amorphous In-Ga-Zn-O (In:Ga:Zn = 1:2:1), Ga atom (bonded to 4 O; 3.53 Å from the defect) at interstitial H (charge +1; as a hydroxyl; nearest metals Ga at 2.5 Å, In at 2.7 Å, In at 3.0 Å, Zn at 3.0 Å and Ga at 3.1 Å)
functional: DFT (r2SCAN)
remark: such values missed their lab check; a learned potential made the glass
quadrupole coupling C_Q of ⁷¹Ga: 8.5 MHz
field-gradient asymmetry η: 0.32

baddeleyite-type hafnia, Au_Hf defect, defect charge -3, off-center Au resembling an interstitial next to a vacancy, scattering by free carriers excluded, mean over crystal directions
functional: r²SCAN + T-matrix and Boltzmann transport
remark: this method missed its lab check on dopants that give free carriers; the defect's scattering is probably a little low; the host's anharmonic force constants fit less well than usual
threshold defect concentration (lowering the lattice thermal conductivity at 300 K by 10%): 1.2e+19 cm⁻³
threshold defect concentration (lowering the lattice thermal conductivity at 300 K by 50%): 2e+20 cm⁻³